Computed values

With GAM, we obtain for the (110) surface plane of Ta-W-Mo compound Ta3WMo2 (space group P4/mmm, No. 123) (4.5 Å thin film) an E_vac − EF of 4.48 eV.

Calculations on the (010) surface plane of hafnium niobium vanadium nitride Hf2NbVN4 (space group Cm, No. 8) (6.2 Å thin film) with HSE yield an E_vac − EF of 3.41 eV.

With HSE, we obtain for the (10-11) surface plane of Fe-Ni compound FeNi6 (space group R-3, No. 148) (4.1 Å thin film) (remark: doubtful) an E_vac − EF of 4.12 eV.

Calculations on a (001)-oriented film of Pd-Ni compound Pd4Ni (t_film ≈ 9 Å, surface ∥ parent {100}_cubic) with GGA-PBEsol yield an E_vac − EF of 5.20 eV.

Calculations on the (100) surface plane of strontium lanthanum telluride SrLa4Te5 (space group I4/mmm, No. 139) (9.1 Å thin film) with BEEF-vdW yield an E_vac − EF of 3.03 eV.

With BEEF-vdW, we obtain for the (11-20) surface of LaPt4CuGa2 (space group R-3m) (10.6 Å film) an E_vac − EF of 4.61 eV.

Calculations on a (001)-oriented film of Ta-Rh-In compound Ta2Rh2In (~8 Å thick, indexed on the ordered crystal's axes) with PBEsol+SOC yield an E_vac − EF of 4.54 eV.

With r²SCAN, we obtain for the (010) surface plane of Sc-Ni-Cu compound Sc3NiCu2 (space group Cmmm, No. 65) (20.2 Å thin film) an E_vac − EF of 3.51 eV.

With HSE, we obtain for the (10-10) surface plane of Y-Ga-Sn compound Y6GaSn2 (space group P-62m, No. 189) (7.1 Å thin film) an E_vac − EF of 3.08 eV.

With DFT-LDA, we obtain for the (100) surface of Sc4Ge2O (space group I4/mmm) (6.2 Å film) an E_vac − EF of 3.49 eV.

Calculations on the (10-11) surface plane of platinum palladium silicide Pt2PdSi4 (space group R-3m, No. 166) (9.9 Å thin film) with GGA-PBEsol yield an E_vac − EF of 4.88 eV.

With GGA-PBEsol, we obtain for a (001) film of TaPd2 (about 12 Å thick, with Pt for the outermost Pd) an E_vac − EF of 5.52 eV.